r2SCAN+rVV10//rev-vdW-DF2 run on loss of one H atom from adsorbed HCOOH to the Mo(321) surface, leaving HCOO* and H* (remark: the same calculation in rev-vdW-DF2 missed its lab check) finished: activation barrier relative to the adsorbed reactant = 0.63 eV, E_TS − E(gas-phase reactant) = -1.42 eV
RPBE//rev-vdW-DF2 run on *CH3NC → *CH3N + *C on C49-TiSi2(021) (Si-terminated, cell axes a < c < b) finished: activation barrier relative to the adsorbed reactant = 0.84 eV
r2SCAN+rVV10//rev-vdW-DF2 run on loss of one H atom from adsorbed CH2CHCH2 to the Cu(111) surface, leaving CH2CCH2* and H* (remark: the same calculation in rev-vdW-DF2 missed its lab check) finished: activation barrier relative to the adsorbed reactant = 1.52 eV
rev-vdW-DF2 run on decomposition of adsorbed CC(CF3)O to adsorbed CF3CO and adsorbed atomic carbon on the Rh(111) surface (remark: this method missed its lab check) finished: activation barrier relative to the adsorbed reactant = 0.69 eV
rev-vdW-DF2 run on HCl* → Cl* + H* on Si-terminated tetragonal MoSi2(112) with 14.5 preadsorbed O atoms per nm², 1.24 nm² surface supercell (remark: this method missed its lab check on clean surfaces' barriers; the surface itself rearranges; the layer has a lower arrangement that the search missed; the layer rearranges into a higher form than its reference, and a lower one may exist; may include a further rebuilding of the surface) finished: activation barrier relative to the adsorbed reactant = 0.62 eV
optB88-vdW//rev-vdW-DF2 run on loss of one O atom from adsorbed CHCHO to the Pt(111) surface, leaving C2H2* and O* (remark: the same calculation in rev-vdW-DF2 missed its lab check) finished: activation barrier relative to the adsorbed reactant = 1.76 eV
rev-vdW-DF2 run on dissociation of HCN* into CN* and H* on the Si-terminated TiSi(210) surface (lattice parameters b < c < a) (remark: this method missed its lab check) finished: activation barrier relative to the adsorbed reactant = 1.00 eV, E_TS − E(gas-phase reactant) = -0.82 eV
optB88-vdW//rev-vdW-DF2 run on reaction Ru(hfac)2(CO)* → Ru(hfac)2* + CO* on Ru(0001), hfac: hexafluoroacetylacetonate (remark: the same calculation in rev-vdW-DF2 missed its lab check; a much lower path may exist) finished: activation barrier relative to the adsorbed reactant = 1.44 eV
optB88-vdW//rev-vdW-DF2 run on HCN* dissociation to CN* + H* on the IrAl(110) surface exposing both Al and Ir (remark: the same calculation in rev-vdW-DF2 missed its lab check) finished: activation barrier relative to the adsorbed reactant = 0.81 eV, E_TS − E(gas-phase reactant) = -0.28 eV
RPBE//rev-vdW-DF2 run on elementary step CH2CHCCH* → CH2CHCC* + H* on the Si-terminated (011) surface of PtSi (axes b < a < c) finished: activation barrier relative to the adsorbed reactant = 2.18 eV, E_TS − E(gas-phase reactant) = 0.07 eV
rev-vdW-DF2 run on bond scission in Mo(HF)(NH)F3* to give Mo(NH)F3* and HF* on a β-Mo2N(001) slab terminated by Mo and N atoms (remark: this method missed its lab check) finished: activation barrier relative to the adsorbed reactant = 0.10 eV
rev-vdW-DF2 run on loss of one H atom from adsorbed CH3C(CH)OH to the Ir(111) surface, leaving CH3C(CH)O* and H* (remark: this method missed its lab check) finished: activation barrier relative to the adsorbed reactant = 0.54 eV
optB88-vdW//rev-vdW-DF2 run on CHNH(ads) → HCN(ads) + H(ads) on Al-terminated γ-TiAl(110) (remark: the same calculation in rev-vdW-DF2 missed its lab check) finished: activation barrier relative to the adsorbed reactant = 0.45 eV
RPBE//rev-vdW-DF2 run on the reaction cyclo[C(CH3)CH2CH2CH2CH]* → cyclo[C(CH3)CH2CH2CHCH]* + H* on Sc/Si-terminated ScSi(010) (axes c < a < b) (remark: the program warned about an electronic state; the reactant is unbound in this method, so this means little) finished: activation barrier relative to the adsorbed reactant = 0.88 eV
RPBE//rev-vdW-DF2 run on the reaction AlH2Cl* → AlH2* + Cl* on Al-terminated Al3Ti(110) finished: activation barrier relative to the adsorbed reactant = 0.38 eV, E_TS − E(gas-phase reactant) = -1.04 eV
optB88-vdW//rev-vdW-DF2 run on reaction Ti(N(CH3)2)(NH2)(Cp)* → Ti(NH2)(Cp)* + N(CH3)2* on N/Ti-terminated TiN(100) (remark: the same calculation in rev-vdW-DF2 missed its lab check) finished: activation barrier relative to the adsorbed reactant = 1.52 eV